{"compound": "rhombohedral C2GaKO6", "space_group": "R-3", "method": "DFT (r2SCAN)", "O quadrupolar coupling constant CQ (absolute value) [MHz]": 8.13, "frequency of the uppermost O NQR line [MHz]": 2.16}
{"compound": "MgFeRh14", "space_group": "P4/mmm", "method": "DFT (r2SCAN)", "D(EF) [per eV per atom]": 1.05}
{"compound": "hexagonal Sc-Ni compound ScNi7", "space_group": "P-6m2", "method": "DFT (r2SCAN)", "electric field gradient Vzz at Sc [×10²¹ V/m²]": -0.83, "EFG asymmetry parameter η at the Sc site": 0.00, "Sc quadrupolar coupling constant CQ (absolute value) [MHz]": 4.40, "frequency of the uppermost Sc NQR line [MHz]": 0.942}
{"compound": "NaMgMn2O4", "space_group": "P-1", "method": "r2SCAN+U shifted to the HSE06 gap", "static index of refraction (electronic only)": 1.93, "high-frequency dielectric constant ε∞": 3.71, "refractive index at a wavelength of 589 nm": 1.98, "birefringence in the long-wavelength limit": 0.176, "birefringence at 589 nm": 0.205, "Vd": 23}
{"compound": "cubic In2NOSr6", "space_group": "Fm-3m", "method": "r2SCAN+rVV10", "heat of formation [eV per atom]": -1.09}
{"compound": "monoclinic silver gold germanide Ag8Au4Ge", "space_group": "Pm", "method": "DFT (r2SCAN)", "D(EF) with spin-orbit interaction [per eV per atom]": 0.27}
{"compound": "NaAc2US6", "space_group": "R3", "method": "r2SCAN+rVV10", "ab-plane effective electron mass [m0]": 8.5}
{"compound": "monoclinic manganese vanadium oxide MnV4O12", "space_group": "C2", "method": "r2SCAN+U", "electric field gradient Vzz at Mn [×10²¹ V/m²]": -3.42, "EFG asymmetry parameter η at the Mn site": 0.34, "Mn quadrupolar coupling constant CQ (absolute value) [MHz]": 27.3, "frequency of the uppermost Mn NQR line [MHz]": 8.01}
{"compound": "tetragonal Rh-Pd-Zn compound RhPdZn2", "space_group": "P4/mmm", "method": "DFT (r2SCAN)", "intraband plasma frequency [eV]": 5.70, "square root of the mean-square Fermi velocity [×10⁵ m/s]": 9.11, "ρ·λ [×10⁻¹⁶ Ω m²]": 14.2, "smallest principal plasma frequency [eV]": 5.55, "highest plasma frequency ωp in any direction [eV]": 5.77, "ρ × λ (best axis) [×10⁻¹⁶ Ω m²]": 13.8}
{"compound": "RhO2", "space_group": "P42/mnm", "method": "DFT (r2SCAN)", "total magnetic moment per atom [μB per atom]": 0.24}
{"compound": "C9H5N3", "space_group": "P21/c", "method": "r2SCAN + SOC", "SOC-induced valence-band spin splitting [meV]": 0.00, "valence-band spin-splitting coefficient α [eV Å]": 0.00, "conduction-electron spin splitting [meV]": 0.00, "spin-splitting parameter α of the conduction band [eV Å]": 0.00}
{"compound": "monoclinic cesium thallium antimonide Cs2TlSb", "space_group": "P21/m", "method": "r2SCAN+rVV10 shifted to the HSE06 gap", "static index of refraction (electronic only)": 2.90, "high-frequency dielectric constant ε∞": 8.39, "refractive index at a wavelength of 589 nm": 3.11, "birefringence in the long-wavelength limit": 1.008, "birefringence at 589 nm": 1.214, "direct-transition absorption onset at α = 1 × 10⁴ cm⁻¹ [eV]": 0.89}
{"compound": "monoclinic La4PSb2Te", "space_group": "P2/m", "method": "r2SCAN+rVV10", "average Bader volume of La [Å3]": 24.0, "average Bader volume of Sb [Å3]": 43.6, "average Bader volume of P [Å3]": 36.2, "average Bader volume of Te [Å3]": 41.6}
{"compound": "rhombohedral Pd-Pt-In compound PdPt2In4", "space_group": "R-3m", "method": "DFT (r2SCAN)", "interband part of Im ε(ω) at a photon energy of 3 eV": 13, "interband part of Im ε(ω) at a photon energy of 5 eV": 4.9}
{"compound": "monoclinic calcium gold phosphide Ca6Au2P", "space_group": "P21/c", "method": "DFT (r2SCAN)", "dNN(Ca–P) [Å]": 2.76, "dNN(Ca–Au) [Å]": 3.01}
{"compound": "rhombohedral manganese titanium sulfide MnTi3S6", "space_group": "R-3", "method": "DFT (r2SCAN)", "total magnetic moment per atom [μB per atom]": 0.32}